Computed values

| formula | space group | case | method | remark | result |
|---|---|---|---|---|---|
| Fe3Ni5Pt2 | P4/mmm | (110) face, 3.7 Å thick layer | DFT (PBEsol) | doubtful | density of states within about 0.2 eV of the Fermi level 1.193 states/eV per atom |
| H2I3 | Fdd2 | - | optPBE-vdW | doubtful | density of states within about 0.4 eV of the Fermi level 0.542 states/eV per atom |
| Al2Ni3Pt4 | C2/m | neutral aluminum-on-nickel antisite (next to 3 Al, 3 Ni and 6 Pt), periodic cell with 36 atoms | DFT (r2SCAN) | - | mean outward shift of the defect site's first shell of neighbours 0.019 Å; largest shift of a host atom 0.135 Å |
| CrHf2Mn3 | R-3m | rhenium on the manganese site, 1 of 12 replaced | DFT (PBEsol) | - | density of states within about 0.4 eV of the Fermi level 1.011 states/eV per atom; spin polarisation near the Fermi level 19.93 %; net spin moment of the cell 7.216 μB; largest spin moment on one atom 1.028 μB |
| CrGaSe3 | P21/m | - | rVV10 | - | bulk modulus 30 GPa |
| Mo3Ta2 | R-3m | neutral molybdenum monovacancy (next to 4 Mo and 4 Ta), 35-atom host supercell, Ta-rich regime | DFT (r2SCAN) | - | formation energy 3.96 eV |
| ILi2O6Y | R-3 | chlorine on the iodine site, 1 of 4 replaced | DD-PBE0 | - | theoretical widest gap near the Fermi level 4.749 eV; theoretical gap between filled and empty levels 4.749 eV |
| Be2P4SiSn | I-4 | - | r2SCAN+rVV10 | - | hole mass (harmonic mean over directions) 0.269 m_e |
| Ag5Pt4 | I4/mmm | - | r2SCAN+SOC | - | density of states within about 0.4 eV of the Fermi level 0.604 states/eV per atom |
| Pd6TaV | P4/mmm | molybdenum on the vanadium site, 1 of 4 replaced | SOGGA | - | density of states within about 0.4 eV of the Fermi level 0.774 states/eV per atom; net spin moment of the cell 9.869 μB; largest spin moment on one atom 2.003 μB |
| K2SnSeTe | P-1 | - | hybrid DFT (HSE06) | - | theoretical widest gap near the Fermi level 1.281 eV; theoretical gap between filled and empty levels 1.281 eV |
| ScFeIrRh | F-43m | - | PBEsol+SOC | - | net magnetic moment 1.10 μB/atom |
| Al2CaGa2 | P4/nmm | (100) face, 4.3 Å thick layer | rVV10 | - | work function 4.02 eV |
| Al4IrNi2Ru | R-3m | - | DFT (r2SCAN) | - | lattice constant a 4.150 Å; lattice constant c 20.34 Å; density 8.517 g/cm³; mean distance to the nearest neighbour 2.530 Å; shortest distance between two atoms 2.524 Å |
| Ir5Rh4 | Immm | (001) face, 11.4 Å thick layer | r2SCAN+D3(BJ)-ATM+SOC | - | density of states within about 0.2 eV of the Fermi level 1.131 states/eV per atom |
| FeHfNiSi2 | I-4m2 | (100) face, 7.4 Å thick layer | hybrid DFT (HSE06) | doubtful: it includes the strain energy of another functional's geometry | surface energy 2.05 J/m2 |
| cadmium iodide | R-3m | atomically thin sheet, 2 ML | DFT (LDA) | - | electron affinity 4.01 eV |
| Cl6LaNa3 | R-3 | (11-20) face, 14.0 Å thick layer | PET-OMAD-S (machine-learned potential) | - | surface energy 0.18 J/m2 |
| Bi4Ni4Ti3 | I-42m | - | DFT (PBEsol) | - | formation energy -0.30 eV/atom |
| AuBa2P | R-3m | (11-20) face, 9.3 Å thick layer | r2SCAN+D3(BJ) | doubtful: it includes the strain energy of another functional's geometry | surface energy 0.69 J/m2 |
| CrGa6La2 | Fm-3m | (110) face, 6.3 Å thick layer | DFT (PBEsol) | not the ground state | surface energy 1.36 J/m2 |
| Br6Fr2Nb | Fm-3m | - | DFT (PBEsol) | - | formation energy -1.47 eV/atom |
| antifluorite dimagnesium carbide | - | - | DFT (r2SCAN) | doubtful | hole mass (harmonic mean over directions) 0.377 m_e |
| Sn2CdTeS2 | Cmcm | - | HISS | doubtful: the cell and its end members may not have kept one structure | energy of mixing from Sn2CdS3 and Sn2CdTe3 in the I4/mmm structure 57.98 meV/atom |